BiAg₂NaBr₆ (space group R3), substitutional Pt on the Na site, 1 of 4 replaced
functional: DD-r2SCANH
remark: doubtful
total spin magnetic moment of the cell: 1 μ_B

Hf₄S₂Se₅Te (space group Pm), neutral Se vacancy defect (site 2 of 5), 48 atoms per supercell
functional: r2SCAN+D3(BJ)-ATM
remark: doubtful: the moment doesn't fit the electron count, so bands are partly filled on this k-mesh
total spin magnetic moment of the cell: 0.500 μ_B
largest on-site spin moment: 0.057 μ_B